bare Si(100), with buckled dimers (p(2×2)), surface Si atom (bonded to 3 Si, and to Si of the adsorbate; 0.3 Å below the adsorbate-free surface's top heavy atom) beside reacted SiH4 (split into SiH3 (on Si) and H (on Si)), coverage 0.85 per nm²
functional: PBEsol ΔSCF on r²SCAN+rVV10 geometries
remark: its lab check passed, but had no case like this; other products may be lower
binding energy Eb of the silicon 2p3/2 level with respect to the vacuum level of the surface without adsorbates (calibrated to one measured line): 104.51 eV
Si 2p3/2 BE shift from the substrate signal: 0.17 eV

clean Si-Co-Si trilayer-terminated CoSi2(111), surface Si atom (bonded to H, 3 Co and 3 Si; level with the adsorbate-free surface's top heavy atom) beside reacted SiH3(NMe2) (split into C2H8NSi (on Co and Si) and H (on Co and Si)), θ = 0.91 nm⁻²
functional: r²SCAN ΔSCF on r²SCAN+rVV10 geometries
remark: its lab check passed, but had no case like this; other products may be lower
BE(Si 2p3/2) relative to the Fermi edge with single-line experimental calibration: 99.11 eV
Si 2p3/2 BE shift from the substrate signal: -0.28 eV
initial-state Si 2p3/2 chemical shift referenced to the substrate signal: -0.10 eV
final-state term of ΔEB(Si 2p3/2) relative to the substrate peak: -0.18 eV

α-cristobalite SiO2(101) surface with 2.4 OSi(CH3)3 and 2.4 OH groups per nm², surface Si atom (bonded to O and 2 C, and to O of the adsorbate; 1.3 Å below the adsorbate-free surface's top heavy atom) beside reacted HCOOH (turned into C2H5O2 (with CH3 from the slab, on Si)), θ = 0.61 nm⁻²
functional: HSE06 ΔSCF on r²SCAN+rVV10 geometries
remark: its lab check passed, but had no case like this; one of several forms of this termination; other products may be lower
binding energy Eb of the silicon 2p3/2 level with respect to the vacuum level of the surface without adsorbates (calibrated to one measured line): 106.57 eV
Si 2p3/2 BE shift from the substrate signal: -1.29 eV

bare NiSi(010), in the setting Pnma, whose b is the shortest axis, surface Si atom (bonded to 4 Ni and Si, and to C of the adsorbate; 0.1 Å below the adsorbate-free surface's top heavy atom) beside intact adsorbed W(CO)6, coverage 0.89 per nm²
functional: PBEsol ΔSCF on r²SCAN+rVV10 geometries
remark: its lab check passed, but had no case like this; the thin slab distorts; the surface is metastable, as it has a lower form; a bond of the surface opens
BE(Si 2p3/2) relative to the Fermi edge with single-line experimental calibration: 99.56 eV
Si 2p3/2 BE shift from the substrate signal: -0.20 eV

bare NiAl(110), Si atom (in H7NSi3; bonded to 2 H and N, and to 2 Ni and Al of the surface) of reacted trisilylamine (split into H7NSi3 (on Al and Ni) and 2 × H (on Ni)), coverage 1.08 per nm²
functional: PBEsol ΔSCF on r²SCAN+rVV10 geometries
remark: its lab check passed, but had no case like this; other products may be lower
BE(Si 2p3/2) relative to the Fermi edge with single-line experimental calibration: 100.34 eV

bare Ru(0001) slab, Si atom (bonded to 3 C and Cl) of intact adsorbed SiMe3Cl, θ = 0.99 nm⁻²
functional: PBEsol ΔSCF on r²SCAN+rVV10 geometries
remark: its lab check passed, but had no case like this; at best metastable, as a reacted form is lower
BE(Si 2p3/2) relative to the Fermi edge with single-line experimental calibration: 101.11 eV

β-Si3N4(0001) with 6.0 Si-H and 6.0 NH per nm²
functional: r²SCAN ΔSCF on r²SCAN+rVV10 geometries
remark: its lab check passed, but had no case like this
interior Si 2p3/2 BE (depth ≈ 3 Å, vs. E_vac, one-point calibration to experiment): 105.62 eV
interior N 1s BE (depth ≈ 3 Å, vs. E_vac, one-point calibration to experiment): 401.48 eV